Calculated properties

Task: estimate the r²SCAN result for In2NpO6 (indium neptunium oxide) (space group P42/mnm).
Answer: cell volume per atom 13.4 Å3/atom

Q: What does r²SCAN+U+rVV10 give for Cs3Cu2MnCl9 (cesium copper manganese chloride) (space group P-3m1)?
A: The cell volume per atom is 24.3 Å3/atom.

Task: estimate the r²SCAN+rVV10 result for TlInGe2Cl8 (space group P-1).
Answer: cell volume per atom 27.2 Å3/atom

Task: estimate the r²SCAN result for intermetallic Ir2Pt (space group I4/mmm).
Answer: cell volume per atom 14.6 Å3/atom